{"formula": "ZnIn2SnO6", "sg": "R3", "case": "Mg(Sn) center", "xc": "the study of a defect (r2SCAN, against HSE06's band edges)", "ΔE_f of the defect at midgap under optimal growth conditions for its formation [eV]": 3.22}
{"formula": "ScInSe2", "sg": "R-3m", "case": "Bi(Se) center", "xc": "the study of a defect (r2SCAN+rVV10, against HSE06's band edges)", "ΔE_f of the defect at midgap under optimal growth conditions for its formation [eV]": 0.78}
{"formula": "Ca3MgO4", "sg": "Cmmm", "case": "Br(i) center", "xc": "the study of a defect (r2SCAN, against HSE06's band edges)", "ΔE_f of the defect at midgap under optimal growth conditions for its formation [eV]": 5.66, "midgap interstitial formation energy E_form relative to the elemental phase [eV]": 4.58}
{"formula": "HfTi3O8", "sg": "P2/c", "case": "Co(Ti) center", "xc": "the study of a defect (r2SCAN, against HSE06's band edges)", "ΔE_f of the defect at midgap under optimal growth conditions for its formation [eV]": 1.08}
{"formula": "GeSiS4", "sg": "I-4", "case": "Sn(Ge) center", "xc": "the study of a defect (r2SCAN, against HSE06's band edges, with one trapped carrier's self-interaction removed)", "ΔE_f of the defect at midgap under optimal growth conditions for its formation [eV]": 0.22}
{"formula": "CdZnSn2Sb4", "sg": "I-4", "case": "Cl(i) center", "xc": "the study of a defect (r2SCAN+rVV10, against HSE06's band edges)", "ΔE_f of the defect at midgap under optimal growth conditions for its formation [eV]": 2.05, "midgap interstitial formation energy E_form relative to the elemental phase [eV]": 0.01}
{"formula": "Ga3AlO6", "sg": "P-1", "case": "Mg(i) center", "xc": "the study of a defect (r2SCAN, against HSE06's band edges)", "ΔE_f of the defect at midgap under optimal growth conditions for its formation [eV]": 2.07, "midgap interstitial formation energy E_form relative to the elemental phase [eV]": -0.96}
{"formula": "La3YO6", "sg": "R-3", "case": "P(i) center", "xc": "the study of a defect (r2SCAN, against HSE06's band edges)", "ΔE_f of the defect at midgap under optimal growth conditions for its formation [eV]": 1.98, "midgap interstitial formation energy E_form relative to the elemental phase [eV]": 1.37}
{"formula": "Ba4In2Te2Se5", "sg": "P4/mbm", "case": "Mg(In) center", "xc": "the study of a defect (r2SCAN+rVV10, against HSE06's band edges, with one trapped carrier's self-interaction removed)", "ΔE_f of the defect at midgap under optimal growth conditions for its formation [eV]": -0.06}
{"formula": "MgZnSn2As4", "sg": "I-4", "case": "Mn(Sn) center", "xc": "the study of a defect (r2SCAN+rVV10, against HSE06's band edges)", "ΔE_f of the defect at midgap under optimal growth conditions for its formation [eV]": 1.32, "mid-gap defect formation energy minimised over sites and allowed chemical potentials [eV]": 1.31}
{"formula": "Ga4SnO8", "sg": "C2/m", "case": "interstitial C", "xc": "the study of a defect (r2SCAN, against HSE06's band edges)", "ΔE_f of the defect at midgap under optimal growth conditions for its formation [eV]": 1.71, "midgap interstitial formation energy E_form relative to the elemental phase [eV]": 1.71}
{"formula": "BeGeN2", "sg": "Pna21", "case": "Zn(i) center", "xc": "the study of a defect (r2SCAN, against HSE06's band edges)", "ΔE_f of the defect at midgap under optimal growth conditions for its formation [eV]": 6.85, "midgap interstitial formation energy E_form relative to the elemental phase [eV]": 6.85}
{"formula": "baddeleyite-type TaON", "case": "O(i) center", "xc": "the study of a defect (r2SCAN, against HSE06's band edges)", "ΔE_f of the defect at midgap under optimal growth conditions for its formation [eV]": 4.55, "midgap interstitial formation energy E_form relative to the elemental phase [eV]": 1.01}
{"formula": "TeSeO4", "sg": "Ima2", "case": "Ir on Te's site", "xc": "the study of a defect (r2SCAN, against HSE06's band edges)", "ΔE_f of the defect at midgap under optimal growth conditions for its formation [eV]": 2.39}
{"formula": "Pb5Zr4TiO15", "sg": "Cm", "case": "Y(Zr) center", "xc": "the study of a defect (r2SCAN, against HSE06's band edges)", "ΔE_f of the defect at midgap under optimal growth conditions for its formation [eV]": 0.51}
{"formula": "wadsleyite (Mg2SiO4)", "case": "Ga(Si) center", "xc": "the study of a defect (r2SCAN, against HSE06's band edges, with one trapped carrier's self-interaction removed)", "ΔE_f of the defect at midgap under optimal growth conditions for its formation [eV]": -0.23}
{"formula": "Ge2TeSe", "sg": "Pm", "case": "Cl(i) center", "xc": "the study of a defect (r2SCAN+rVV10, against HSE06's band edges)", "ΔE_f of the defect at midgap under optimal growth conditions for its formation [eV]": 1.63, "midgap interstitial formation energy E_form relative to the elemental phase [eV]": 0.20}
{"formula": "SrMg2O3", "sg": "Immm", "case": "Cu(i) center", "xc": "the study of a defect (r2SCAN, against HSE06's band edges, with one trapped carrier's self-interaction removed)", "ΔE_f of the defect at midgap under optimal growth conditions for its formation [eV]": 2.74, "midgap interstitial formation energy E_form relative to the elemental phase [eV]": 2.74}
{"formula": "epsilon-Bi2O3", "sg": "Pccn", "case": "Ni(i) center", "xc": "the study of a defect (r2SCAN, against HSE06's band edges)", "ΔE_f of the defect at midgap under optimal growth conditions for its formation [eV]": 0.50, "midgap interstitial formation energy E_form relative to the elemental phase [eV]": 0.30}
{"formula": "Cu2In2TeS3", "sg": "C2", "case": "O(i) center", "xc": "the study of a defect (r2SCAN, against HSE06's band edges)", "ΔE_f of the defect at midgap under optimal growth conditions for its formation [eV]": 1.76, "midgap interstitial formation energy E_form relative to the elemental phase [eV]": -0.47}
{"formula": "Zn2SiO4", "sg": "Pbca", "case": "Au on Zn's site", "xc": "the study of a defect (r2SCAN, against HSE06's band edges)", "ΔE_f of the defect at midgap under optimal growth conditions for its formation [eV]": 2.45}
{"formula": "Cu2In2Te3S", "sg": "C2", "case": "Al(i) center", "xc": "the study of a defect (r2SCAN+rVV10, against HSE06's band edges)", "ΔE_f of the defect at midgap under optimal growth conditions for its formation [eV]": 3.30, "midgap interstitial formation energy E_form relative to the elemental phase [eV]": 1.54}
{"formula": "Ge3Si", "sg": "P-4m2", "case": "interstitial H", "xc": "the study of a defect (r2SCAN, against HSE06's band edges)", "ΔE_f of the defect at midgap under optimal growth conditions for its formation [eV]": 2.07}
{"formula": "YTa3N6", "sg": "P21/m", "case": "Mg(i) center", "xc": "the study of a defect (r2SCAN, against HSE06's band edges)", "ΔE_f of the defect at midgap under optimal growth conditions for its formation [eV]": 1.97, "midgap interstitial formation energy E_form relative to the elemental phase [eV]": -0.30}
{"formula": "Cu2CdGeTe3Se", "sg": "Cm", "case": "F(i) center", "xc": "the study of a defect (r2SCAN+rVV10, against HSE06's band edges)", "ΔE_f of the defect at midgap under optimal growth conditions for its formation [eV]": 0.99, "midgap interstitial formation energy E_form relative to the elemental phase [eV]": -2.36}
{"formula": "SnGeTe2", "sg": "Pm", "case": "Bi(Te) center", "xc": "the study of a defect (r2SCAN+rVV10, against HSE06's band edges)", "ΔE_f of the defect at midgap under optimal growth conditions for its formation [eV]": 1.01, "mid-gap defect formation energy minimised over sites and allowed chemical potentials [eV]": 1.01}
{"formula": "In3Ga5O12", "sg": "Ia-3d", "case": "interstitial Ni", "xc": "the study of a defect (r2SCAN, against HSE06's band edges)", "ΔE_f of the defect at midgap under optimal growth conditions for its formation [eV]": 0.11, "midgap interstitial formation energy E_form relative to the elemental phase [eV]": 0.11}
{"formula": "La3Al5O12", "sg": "Ia-3d", "case": "Al(i) center", "xc": "the study of a defect (r2SCAN, against HSE06's band edges, with one trapped carrier's self-interaction removed)", "ΔE_f of the defect at midgap under optimal growth conditions for its formation [eV]": -0.84, "midgap interstitial formation energy E_form relative to the elemental phase [eV]": -0.94}
{"formula": "Hf2ON2", "sg": "P1", "case": "interstitial Al", "xc": "the study of a defect (r2SCAN, against HSE06's band edges)", "ΔE_f of the defect at midgap under optimal growth conditions for its formation [eV]": 2.19, "midgap interstitial formation energy E_form relative to the elemental phase [eV]": 0.49}
{"formula": "chalcopyrite CuInS2", "case": "Zn(In) center", "xc": "the study of a defect (r2SCAN, against HSE06's band edges)", "ΔE_f of the defect at midgap under optimal growth conditions for its formation [eV]": 0.23}
{"formula": "BaMg2O3", "sg": "Immm", "case": "Na(i) center", "xc": "the study of a defect (r2SCAN, against HSE06's band edges)", "ΔE_f of the defect at midgap under optimal growth conditions for its formation [eV]": 2.46, "midgap interstitial formation energy E_form relative to the elemental phase [eV]": 2.46}
{"formula": "InSiAs", "sg": "Imm2", "case": "Cl(i) center", "xc": "the study of a defect (r2SCAN+rVV10, against HSE06's band edges)", "ΔE_f of the defect at midgap under optimal growth conditions for its formation [eV]": 2.22, "midgap interstitial formation energy E_form relative to the elemental phase [eV]": 0.34}